{"formula": "protolysis reaction ReCl5(g) + (CH3)2NNH2(g) → Re(CH3N(CH3)NH)Cl4(g) + HCl(g)", "xc": "ωB97X-D3(BJ)", "activation entropy at 298 K and 1 bar (from separated reactants, triplet path) [J/(mol K)]": -193.2, "zero-point contribution to the activation enthalpy (from separated reactants, triplet path) [kJ/mol]": -5.7}
{"formula": "protonolysis reaction W(OH)2Cl3(g) + H2O(g) → W(OH)3Cl2(g) + HCl(g)", "xc": "ωB97X-D3(BJ)", "activation entropy at 298 K and 1 bar (from separated reactants, doublet path) [J/(mol K)]": -159.5, "zero-point contribution to the activation enthalpy (from separated reactants, doublet path) [kJ/mol]": -0.4}
{"formula": "the gas-phase abstraction Ta(CH3)3Cl2 + H → Ta(CH2)(CH3)2Cl2 + H2", "xc": "ωB97X-D3(BJ)", "activation entropy at 298 K and 1 bar (from separated reactants, doublet path) [J/(mol K)]": -77.7, "zero-point contribution to the activation enthalpy (from separated reactants, doublet path) [kJ/mol]": -5.8}
{"formula": "the gas-phase protolysis Sc(Me-amd)Cp2 + CH3OH → Sc(CH3O)Cp2 + HMe-amd", "case": "HMe-amd: N,N'-dimethylacetamidine, Me-amd: N,N'-dimethylacetamidinate", "xc": "ωB97X-D3(BJ)", "activation entropy at 298 K and 1 bar (from separated reactants, singlet path) [J/(mol K)]": -201.8, "zero-point contribution to the activation enthalpy (from separated reactants, singlet path) [kJ/mol]": 8.6}
{"formula": "gas-phase reaction Be(OMe)2 → BeH(OMe) + HCHO", "xc": "PBE0-D3(BJ)", "remark": "not checked against measurements; the saddle lies below the separated products", "activation entropy at 298 K and 1 bar (one step) [J/(mol K)]": -25}
{"formula": "protonolysis reaction SiH3CH3(g) + H2(g) → SiH4(g) + CH4(g)", "xc": "ωB97X-D3(BJ)", "activation entropy at 298 K and 1 bar (from separated reactants, singlet path) [J/(mol K)]": -110.2, "zero-point contribution to the activation enthalpy (from separated reactants, singlet path) [kJ/mol]": 11.1}
{"formula": "protonolysis reaction SiI(CH3)3(g) + HI(g) → SiI2(CH3)2(g) + CH4(g)", "xc": "ωB97X-D3(BJ)", "activation entropy at 298 K and 1 bar (from separated reactants, singlet path) [J/(mol K)]": -145.6, "zero-point contribution to the activation enthalpy (from separated reactants, singlet path) [kJ/mol]": 8.9}
{"formula": "the gas-phase ligand exchange SiH2F2 + AlH3 → SiH3F + AlH2F", "xc": "ωB97X-D3(BJ)", "activation entropy at 298 K and 1 bar (from separated reactants, singlet path) [J/(mol K)]": -145.6, "zero-point contribution to the activation enthalpy (from separated reactants, singlet path) [kJ/mol]": 12.0}
{"formula": "gas-phase protolysis ScCp2Cl + HCl → ScCpCl2 + CpH", "xc": "ωB97X-D3(BJ)", "activation entropy at 298 K and 1 bar (from separated reactants, singlet path) [J/(mol K)]": -157.9, "zero-point contribution to the activation enthalpy (from separated reactants, singlet path) [kJ/mol]": -0.5}
{"formula": "insertion reaction SiH2Cl2 + GeH2 → GeH3SiHCl2 in the gas phase", "xc": "ωB97X-D3(BJ)", "activation entropy at 298 K and 1 bar (from separated reactants, singlet path) [J/(mol K)]": -152.1, "zero-point contribution to the activation enthalpy (from separated reactants, singlet path) [kJ/mol]": 6.0}
{"formula": "the gas-phase oxidative addition PtCl2(CO) + HBr → PtHBrCl2(CO)", "xc": "ωB97X-D3(BJ)", "activation entropy at 298 K and 1 bar (from separated reactants, singlet path) [J/(mol K)]": -145.1, "zero-point contribution to the activation enthalpy (from separated reactants, singlet path) [kJ/mol]": 1.6}
{"formula": "protonolysis reaction Mo(CH3O)2Cl3(g) + CH3OH(g) → Mo(CH3O)3Cl2(g) + HCl(g)", "xc": "ωB97X-D3(BJ)", "activation entropy at 298 K and 1 bar (from separated reactants, doublet path) [J/(mol K)]": -175.6, "zero-point contribution to the activation enthalpy (from separated reactants, doublet path) [kJ/mol]": -4.4}
{"formula": "gas-phase protolysis Pt(CH3O)(MeCp)(CH3)2 + CH3OH → Pt(CH3O)2(MeCp)(CH3) + CH4", "xc": "ωB97X-D3(BJ)", "activation entropy at 298 K and 1 bar (from separated reactants, singlet path) [J/(mol K)]": -160.4, "zero-point contribution to the activation enthalpy (from separated reactants, singlet path) [kJ/mol]": -9.8}
{"formula": "protonolysis reaction IrF6(g) + H2O2(g) → Ir(OOH)F5(g) + HF(g)", "xc": "ωB97X-D3(BJ)", "activation entropy at 298 K and 1 bar (from separated reactants, quartet path) [J/(mol K)]": -120.5, "zero-point contribution to the activation enthalpy (from separated reactants, quartet path) [kJ/mol]": -2.8}
{"formula": "the gas-phase oxidative addition IrCp + HI → IrHCpI", "xc": "ωB97X-D3(BJ)", "activation entropy at 298 K and 1 bar (from separated reactants, triplet path) [J/(mol K)]": -138.5, "zero-point contribution to the activation enthalpy (from separated reactants, triplet path) [kJ/mol]": 2.5}
{"formula": "the gas-phase protolysis TaI5 + PH3 → Ta(PH2)I4 + HI", "xc": "ωB97X-D3(BJ)", "activation entropy at 298 K and 1 bar (from separated reactants, singlet path) [J/(mol K)]": -149.7, "zero-point contribution to the activation enthalpy (from separated reactants, singlet path) [kJ/mol]": -0.8}
{"formula": "gas-phase abstraction Ni(Me-amd)2 + CH3 → Ni(CH3NC(CH2)NCH3)(Me-amd) + CH4", "case": "Me-amd: N,N'-dimethylacetamidinate", "xc": "ωB97X-D3(BJ)", "activation entropy at 298 K and 1 bar (from separated reactants, doublet path) [J/(mol K)]": -139.0, "zero-point contribution to the activation enthalpy (from separated reactants, doublet path) [kJ/mol]": -2.0}
{"formula": "the gas-phase addition MoO2(acac)2 + SiH4 → Mo(SiH3O)(acac)2(OH)", "case": "acac: acetylacetonate", "xc": "ωB97X-D3(BJ) (ωB97X-V for some structures)", "activation entropy at 298 K and 1 bar (from separated reactants, singlet path) [J/(mol K)]": -154.6, "zero-point contribution to the activation enthalpy (from separated reactants, singlet path) [kJ/mol]": -1.2}
{"formula": "gas-phase abstraction Co(EtCp)2 + H → Co(cyclo[C(CH2CH2)CHCHCHCH])(EtCp) + H2", "xc": "ωB97X-D3(BJ)", "activation entropy at 298 K and 1 bar (from separated reactants, triplet path) [J/(mol K)]": -89.8, "zero-point contribution to the activation enthalpy (from separated reactants, triplet path) [kJ/mol]": -7.0}
{"formula": "gas-phase reaction of V(N(CH3)2)4 with SiH4 to form V(N(CH3)2)3(SiH3) and HN(CH3)2", "xc": "ωB97X-D3(BJ)", "activation entropy at 298 K and 1 bar (from separated reactants, doublet path) [J/(mol K)]": -114.4, "zero-point contribution to the activation enthalpy (from separated reactants, doublet path) [kJ/mol]": -0.8}
{"formula": "the gas-phase ligand exchange RuOF4 + AlH(CH3)2 → RuH(O)F3 + Al(CH3)2F", "xc": "ωB97X-D3(BJ)", "activation entropy at 298 K and 1 bar (from separated reactants, singlet path) [J/(mol K)]": -171.0, "zero-point contribution to the activation enthalpy (from separated reactants, singlet path) [kJ/mol]": 4.5}
{"formula": "gas-phase reaction of SiH(N(CH3)2)3 and SiH2Cl2 yielding SiCl(N(CH3)2)3 and SiH3Cl", "xc": "ωB97X-D3(BJ)", "activation entropy at 298 K and 1 bar (from separated reactants, singlet path) [J/(mol K)]": -192.1, "zero-point contribution to the activation enthalpy (from separated reactants, singlet path) [kJ/mol]": 9.7}
{"formula": "gas-phase protolysis Ni(dmap)2 + N2H4 → Ni(NH2NH)(dmap) + Hdmap", "case": "Hdmap: 1-dimethylamino-2-propanol, dmap: 1-dimethylamino-2-propoxide", "xc": "ωB97X-D3(BJ)", "remark": "spin-contaminated", "activation entropy at 298 K and 1 bar (from separated reactants, singlet path) [J/(mol K)]": -160.5, "zero-point contribution to the activation enthalpy (from separated reactants, singlet path) [kJ/mol]": -8.1}
{"formula": "vapor-phase conversion of CrO2Cl2 and SiH(CH3)3 into CrH(O)2Cl and SiCl(CH3)3 by exchange of ligands", "xc": "ωB97X-D3(BJ)", "activation entropy at 298 K and 1 bar (from separated reactants, singlet path) [J/(mol K)]": -171.1, "zero-point contribution to the activation enthalpy (from separated reactants, singlet path) [kJ/mol]": 3.3}
{"formula": "vapor-phase conversion of SiH3OCH3 and BH3 into SiH4 and BH2OCH3 by exchange of ligands", "xc": "ωB97X-D3(BJ)", "activation entropy at 298 K and 1 bar (from separated reactants, singlet path) [J/(mol K)]": -155.1, "zero-point contribution to the activation enthalpy (from separated reactants, singlet path) [kJ/mol]": 15.8}
{"formula": "vapor-phase conversion of SiH3I and AlH3 into SiH4 and AlH2I by exchange of ligands", "xc": "ωB97X-D3(BJ)", "activation entropy at 298 K and 1 bar (from separated reactants, singlet path) [J/(mol K)]": -130.3, "zero-point contribution to the activation enthalpy (from separated reactants, singlet path) [kJ/mol]": 10.2}
{"formula": "gas-phase ligand exchange WH2Cp2 + Al(C2H5)3 → WH(C2H5)Cp2 + AlH(C2H5)2", "xc": "ωB97X-D3(BJ)", "activation entropy at 298 K and 1 bar (from separated reactants, singlet path) [J/(mol K)]": -206.1, "zero-point contribution to the activation enthalpy (from separated reactants, singlet path) [kJ/mol]": 5.5}
{"formula": "protonolysis reaction WOCl4(g) + CH3SH(g) → WO(CH3S)Cl3(g) + HCl(g)", "xc": "ωB97X-D3(BJ)", "activation entropy at 298 K and 1 bar (from separated reactants, singlet path) [J/(mol K)]": -169.3, "zero-point contribution to the activation enthalpy (from separated reactants, singlet path) [kJ/mol]": -4.0}
{"formula": "gas-phase protolysis Ir(acac)3 + CH3OH → Ir(CH3O)(acac)2 + Hacac", "case": "Hacac: acetylacetone (enol), acac: acetylacetonate", "xc": "ωB97X-D3(BJ)", "activation entropy at 298 K and 1 bar (from separated reactants, singlet path) [J/(mol K)]": -152.1, "zero-point contribution to the activation enthalpy (from separated reactants, singlet path) [kJ/mol]": 0.9}
{"formula": "gas-phase reaction Co(acac)2 + NH2 → Co(CH3C(O)CHC(CH2)O)(acac) + NH3", "case": "acac: acetylacetonate", "xc": "ωB97X-D3(BJ)", "activation entropy at 298 K and 1 bar (from separated reactants, quintet path) [J/(mol K)]": -132.7, "zero-point contribution to the activation enthalpy (from separated reactants, quintet path) [kJ/mol]": -1.9}
{"formula": "protonolysis reaction W(NH2)3F3(g) + NH3(g) → W(NH2)4F2(g) + HF(g)", "xc": "ωB97X-D3(BJ)", "activation entropy at 298 K and 1 bar (from separated reactants, singlet path) [J/(mol K)]": -154.4, "zero-point contribution to the activation enthalpy (from separated reactants, singlet path) [kJ/mol]": 0.0}
{"formula": "protolysis reaction HfCl4(g) + HN(CH3)2(g) → Hf(N(CH3)2)Cl3(g) + HCl(g)", "xc": "ωB97X-D3(BJ)", "activation entropy at 298 K and 1 bar (from separated reactants, singlet path) [J/(mol K)]": -144.2, "zero-point contribution to the activation enthalpy (from separated reactants, singlet path) [kJ/mol]": -8.9}